Formula & Space group & System & Functional & Remark & Result \\
\hline
intermetallic ScAl & #221 & Sn impurity, Δμ_i ≤ 0 and vacancy E_f ≥ 0 as the only bounds on the rich limits, no limits from other compounds & r2SCAN & this method missed its lab check; this route is in doubt & equilibrium activation energy of diffusion by Al vacancies, from its most stable site (Sc-rich) 2.95 eV; equilibrium activation energy of diffusion by Al vacancies, from its most stable site (Al-rich) 3.93 eV \\
CuAl₂ (copper dialuminide) & #140 & Nb impurity, Δμ_i ≤ 0 and vacancy E_f ≥ 0 as the only bounds on the rich limits, no limits from other compounds & RPBE on r²SCAN geometries & the same calculation in r2SCAN missed its lab check & equilibrium activation energy of diffusion by Al vacancies, from its most stable site (Cu-rich) 1.78 eV; equilibrium activation energy of diffusion by Al vacancies, from its most stable site (Al-rich) 2.00 eV \\
intermetallic Ru₂Al₃ & #139 & Mo impurity, Δμ_i ≤ 0 and vacancy E_f ≥ 0 as the only bounds on the rich limits, no limits from other compounds & PBEsol on r²SCAN geometries & the same calculation in r2SCAN missed its lab check & equilibrium activation energy of diffusion by Al vacancies, from its most stable site (Ru-rich) 2.84 eV; equilibrium activation energy of diffusion by Al vacancies, from its most stable site (Al-rich) 4.91 eV \\